We ran PBEsol on GeSe2 (germanium(IV) selenide) [No. 205] (using the PbSe2 cell parameters) (remark: without LO-TO splitting) and found that its highest zone-center phonon is 244 cm⁻¹.